Task: estimate the r2SCAN meta-GGA result for ordered Ga0.4Al0.6As (space group Cm, monoclinic).
Answer: a 6.950 Å, length of lattice vector b 4.013 Å and unit-cell edge length c 16.52 Å

Q: What does DFT (PBEsol) give for In replacing Si (In(Si)) (4-fold site) in NiCoSi4 (space group R-3m, rhombohedral) (1 in 16)?
A: The a is 3.809 Å, the unit-cell edge length c is 18.71 Å, the average bond length at the dopant site (4 nearest neighbors) is 2.446 Å and the volumetric strain based on volume per atom is 3.216 %.